1. the third intermediate in the aqueous cleavage of the Ge-O bond of GeF3-OSi(OH)3 (a cluster model of a silicate of Ge) by acid hydrolysis with H3O⁺, 3 further explicit waters, etchant at 1 mol/L, associative path; at this point: adduct: ωB97M-V/SMD//B3LYP-D4 Ge-O Wiberg bond order (bond to the leaving group) 0.43, intrinsic atomic orbital charge on the central Ge 1.86 e, intrinsic atomic orbital charge on the leaving O -0.85 e
2. earliest intermediate in the cleavage of the Ge-O bond joining Ge(OGeH3)2(OH) to OGeH3 (a GeO2 cluster model) by aqueous H2O2 that keeps its O-O bond, 3 further explicit waters, etchant at 1 mol/L, associative path; at this point: adduct: ωB97M-V/SMD//B3LYP-D4 Ge-O Wiberg bond order (bond to the leaving group) 0.58, intrinsic atomic orbital charge on the central Ge 1.67 e, intrinsic atomic orbital charge on the leaving O -0.92 e